| Crystal | Space group | Case | Theory | Remark | Effective mass of electrons [m_e] |
|---|---|---|---|---|---|
| Ga2Al2PSbAs2 | Pm, no. 6 | - | DFT-PBEsol | - | 0.15 |
| CsRbCd2P2 | C2/m, no. 12 | - | AM05 | - | 0.04 |
| ordered GaTe0.5S0.5 | C2/m, no. 12 | - | MGGAC | - | 0.34 |
| YLu3Zn4P4O4 | Pm, no. 6 | - | DFT (r2SCAN) | - | 0.37 |
| ordered HfS1.5Se0.5 | Pm, no. 6 | free-standing 2D crystal, 4L | GAM | - | 0.45 |
| Cd3Pb5Sn2Se4Te6 | C2, no. 5 | - | DFT (r2SCAN) | doubtful: the gap is so narrow that the bands may be inverted | 0.23 |
| CsK3Ta3BiO12 | R-3m, no. 166 | - | DFT (r2SCAN) | - | 0.27 |
| Cu2MoSe4 | I-42m, no. 121 | free-standing 2D crystal, 1L | r2SCAN+rVV10 | - | 1.10 |
| CaMgSbI | R-3m, no. 166 | - | PBEsol+D3 | - | 0.34 |
| CrBO4 | I-4, no. 82 | - | PBEsol+U | - | 4.13 |
| ordered Al1.5Ga0.5S3 | Cm, no. 8 | - | DFT (r2SCAN) | - | 0.50 |
| ordered GeSe0.5Te0.5 | Pmc21, no. 26 | - | rev-vdW-DF2 | - | 0.18 |
| CsRbAu2O2 | Immm, no. 71 | - | DFT-PBEsol | - | 0.32 |
| BiTeCl | P63mc, no. 186 | free-standing 2D crystal, 2L | DFT-PBEsol | - | 0.17 |
| SrVZnF6 | P312, no. 149 | - | r2SCAN+rVV10 | - | 0.58 |
| SnGe2SiTe4S4 | P2, no. 3 | - | DFT (r2SCAN) | - | 0.44 |
| Mg2Zn4S5Se | P1, no. 1 | - | DFT-PBEsol | - | 0.19 |
| Ba4SnGe3O12 | P1, no. 1 | - | DFT (r2SCAN) | - | 0.54 |
| ordered Hf0.5Ti0.5O2 | P2/c, no. 13 | - | DFT-PBEsol | doubtful: the cells may differ in a second way, such as a distortion that only some of them made, so their differences needn't come from the stated change | 2.03 |
| BiSb3Se4Te2 | Cm | - | PBEsol+D3(BJ) | - | 0.13 |
| Pb3SnO6 | R-3, no. 148 | - | DFT (r2SCAN) | - | 2.38 |
| CsLiSnCl6 | P312 | - | DFT (r2SCAN) | - | 1.23 |
| In6Al3GaP4As6 | Pm, no. 6 | - | MGGAC | - | 0.15 |
| ordered MgBr0.5I1.5 | Pm, no. 6 | free-standing 2D crystal, 1L | r2SCAN+D3(BJ) | doubtful | 0.41 |
| Lu3InS2O4 | P1, no. 1 | - | DFT-PBEsol | - | 0.38 |
| Ge2Bi3SbSe8 | Pm | - | r2SCAN+rVV10 | - | 0.70 |
| MgAcReO6 | P312, no. 149 | - | hybrid DFT (HSE06) | - | 1.12 |
| SrPb2Te2Se | Immm, no. 71 | - | DFT-PBEsol | - | 0.17 |
| Al3GaPAs3 | Cm | - | DFT (r2SCAN) | doubtful | 0.31 |
| In3SeF7 | P3m1, no. 156 | - | HISS | - | 0.56 |
| IrSbP | P21/c | - | DFT-PBEsol | - | 0.48 |
| VTe2H | R3m | sheet, 3 layers | HSE06+D3 | - | 0.50 |